Computed values

## tetragonal Nb<sub>2</sub>Ru (space group P4/mmm, tetragonal)
HSE results
DOS within ~0.4 eV of E<sub>F</sub>: 0.575 states/eV per atom
highest Γ-point phonon frequency of the simulation cell: 277.4 cm^-1

## monoclinic Br<sub>3</sub>ClSb<sub>4</sub>Se<sub>4</sub> (space group Cm, monoclinic)
LDA results
ΔH<sub>f</sub>: -0.57 eV atom⁻¹